Compound & Space group & Case & Theory & Remark & Result \\
\hline
amorphous MoO3 with an OH density of 4.1 nm⁻², as a model of native Mo oxide & - & reaction Ru(tmm)(CO)3 → Ru(tmm)(CO)2* + CO (Ru(tmm)(CO)3 = tricarbonyl(trimethylenemethane)ruthenium) at a full inhibitor layer of (dimethylamino)trimethylsilane (bound by SiMe3(NMe2) + H* → SiC3H9* + C2H7N; 2.7 per nm²), less one molecule per cell,, 1.46 nm² cell, gas at 10 Pa & transition-state theory on rev-vdW-DF2//r2SCAN+rVV10 & not checked against measurements; a structure isn't fully relaxed; from a constrained structure, not a true saddle; one patch of a glass that a learned potential made; with estimated vibrations & log₁₀ of the net reaction rate per surface site (s⁻¹) at 150 °C, side reactions ignored -14.4; log₁₀ of the net reaction rate per surface site (s⁻¹) at 250 °C, side reactions ignored -11.7; log₁₀ of the net reaction rate per surface site (s⁻¹) at 350 °C, side reactions ignored -9.8 \\
a-Ga-Zn-O (cation ratio Ga:Zn = 2:1) & - & Zn atom (bonded to 4 O; 3.40 Å from the defect) at interstitial H (charge -1; as a hydroxyl; nearest metals Ga at 2.5 Å, Ga at 2.5 Å, Zn at 2.9 Å, Ga at 3.0 Å and Ga at 3.2 Å) & LAK on r2SCAN geometries & such values missed their lab check; a learned potential made the glass; metals trap two of the electrons, and in HSE06 such forms are almost never as stable as charge +1; includes a lasting rearrangement of the glass & QCC C_Q for Zn-67 26.5 MHz \\
zinc-blende GeSi & F-43m & Fe on Ge's site, ordered model, neutral, 1e20 defects/cm³ & HSE06 (partly with r2SCAN force constants) + T-matrix and Boltzmann transport & the same calculation in r2SCAN missed its lab check; from a small supercell, whose images affect the defect strongly; the real, disordered material conducts heat much less well & κ_ph at T = 200 K 116 W/mK; κ_ph at T = 400 K 65.5 W/mK; κ_ph at T = 600 K 47.0 W/mK \\
first-order saddle point on the gas-phase reaction path from MoF6 + SiH3NHSiH3 to Mo(N(SiH3)2)F5 + HF & - & singlet path; second reactant: a molecular model of an imide bridge; surface modeled: silicon nitride & ωB97X-D3(BJ) & - & r(H–F) for the bond being formed 1.06 Å; forming-bond H-F Mayer BO 0.65 \\
gas-phase dissociative electron attachment e⁻ + SiH(OMe)2 → SiH(OMe) + OCH3⁻ & - & - & r2SCAN-D4//ωB97X-D3(BJ) & not checked against measurements & thermochemical threshold E_th(0 K) 2.02 eV \\
gaseous SeO2Br & - & name: bromodioxoselenium & ωB97M-V//ωB97X-D3(BJ) & - & energy of the optimised anion relative to the vertically formed anion -0.51 eV \\
amorphous phase of In-Ga-Zn-O with 4:1:1 cation stoichiometry & - & In atom (bonded to 5 O and 1 H; to 6 O without the defect; 2.19 Å from the defect) at an O vacancy holding two H (charge +2; as one H on metal and a hydroxyl; the missing O was bonded to 3 In and 1 Ga; nearest metals In at 2.2 Å, In at 2.2 Å, In at 2.3 Å, Ga at 2.4 Å and In at 3.1 Å) & DFT-r2SCAN & such values missed their lab check, which had only other elements; a learned potential made the glass; the sign means little, as η is near 1 & C_Q (e²qQ/h) of ¹¹⁵In -136 MHz; quadrupole asymmetry parameter η 0.95 \\
Na single atom on divacancy-defective freestanding h-BN monolayer & - & at the transition state for passing through & r2SCAN+rVV10 & - & perpendicular distance from the mid-plane of the sheet 0.00 Å; q_Bader(Na) 0.81 e; Hirshfeld-partitioned spin magnetization on Na 0.03 Bohr magnetons; net magnetic moment (spin) 1 Bohr magnetons; distance of closest approach between Na and N atoms 2.01 Å; distance of closest approach between Na and B atoms 2.27 Å \\
shorted capacitor of polar (Pca21) Hf0.5Zr0.5O2 (001) on W(110) and under Mo(110) & - & 8 cation planes thick, ordered alloy, bcc W and bcc Mo strained to fit the film, abrupt single-domain model, polarization counted from cubic fluorite, polarized toward the top interface, planes counted from the interface that the polarization points away from & r2SCAN+rVV10 & not checked against measurements & DOS at the Fermi level in cation layer 1 0.11 per eV per cation; DOS at the Fermi level in cation layer 2 0.0064 per eV per cation; DOS at the Fermi level in cation layer 3 0.00034 per eV per cation; DOS at the Fermi level in cation layer 4 2.9e-05 per eV per cation; DOS at the Fermi level in cation layer 5 4.7e-05 per eV per cation; DOS at the Fermi level in cation layer 6 0.00057 per eV per cation \\
alpha-aluminum(III) oxide & R-3c & Cr substitutional on Al, charge 0, spin 3/2, about C3 symmetry, nucleus: Al with 6 O at 1.85 to 1.98 Å, 3.53 Å from the atom with the most spin, mean of 3 alike & r2SCAN on HSE06 geometries & the isotropic part lacks core polarization & a_iso(²⁷Al) 2.65 MHz; axial part b of the aluminum-27 hyperfine interaction (A∥ = A_iso + 2b) 0.60 MHz \\
additional CH3 on Mo(110) already covered with 7.1 CH3/nm² & - & 1.12 nm² cell & rev-vdW-DF2 & this method missed its lab check on clean surfaces & binding energy to the surface (negative if bound) -1.90 eV; ΔE_ads relative to the clean surface (positive = weaker adsorption) 0.78 eV \\
monoclinic ZrO2 & P21/c & Al on Zr's site, charge +1, spin 1, about C1 symmetry & DD-PBE0 on HSE06 geometries & a lower, rearranged state exists & total net spin on aluminum atoms -0.01 electrons; total net spin on oxygen atoms 2.07 electrons; total net spin on zirconium atoms -0.06 electrons \\